DFT results

Within r²SCAN, TiAu4 (I4/m) is found to have an isotropic shear modulus μ (Hill approximation) of 41.42 GPa, an E_Hill of 114.5 GPa, an elastic constant C11 of 201.2 GPa, an elastic constant C12 of 130.0 GPa, an elastic constant C13 of 153.7 GPa and an elastic constant C33 of 191.5 GPa.
Within HISS, a (110) slab of La₂O (#123) (12.8 Å film) (remark: doubtful: it includes the strain energy of another functional's geometry) is found to have a surface energy per unit area of 0.61 J/m^2.
A (100) slab of Mg₄Y₃Cu₂ (#12) (7.7 Å film) was studied in r²SCAN, where its work function equals 3.53 eV.
Within GGA-PBEsol, Sc₃TiNi₄ (#69) is found to have a cell volume per atom of 14.7 Å^3/atom.